Computed values

OH-terminated amorphous SiO2 (4.1 OH nm⁻²), surface O atom (bonded to Si, and to C of the adsorbate; 2.2 Å below the adsorbate-free surface's top heavy atom) beside reacted MeCHO (inserted into a surface Si-O bond), θ = 0.69 nm⁻² by PBEsol ΔSCF on r2SCAN+rVV10 geometries (remark: its lab check passed, but had no case like this; one small patch, and a learned potential made the glass; the surface is metastable, as it has a lower form; other products may be lower) → core-level O 1s binding energy (from the vacuum level of the adsorbate-free surface, calibrated to one measured line) 538.18 eV, core-level O 1s binding-energy shift (relative to the substrate's own line) 0.02 eV
hydroxylated α-Al2O3(0001) (15.3 bridging OH/nm²), O atom (in a molecule with no bond to the surface; bonded to C; accepting 2 H bonds from O) of intact adsorbed acetylacetone (enol), θ = 0.73 nm⁻² by r2SCAN ΔSCF on r2SCAN+rVV10 geometries (remark: less sure, as electrons probably drifted into a level that the hole pulls down) → core-level O 1s binding energy (from the vacuum level of the adsorbate-free surface, calibrated to one measured line) 536.44 eV, core-level O 1s binding-energy shift (relative to the substrate's own line) 2.20 eV, final-state (screening) part of the O 1s shift (relative to the substrate's own line) 0.14 eV
amorphous HfO2 with 6.7 OH per nm², surface O atom (bonded to 4 Hf; 3.5 Å below the surface's top heavy atom) by HSE06 ΔSCF on r2SCAN+rVV10 geometries (remark: its lab check passed, but had no case like this; one small patch, and a learned potential made the glass) → core-level O 1s binding energy (from the vacuum level, calibrated to one measured line) 533.94 eV, core-level O 1s binding-energy shift (relative to the substrate's own line) -0.41 eV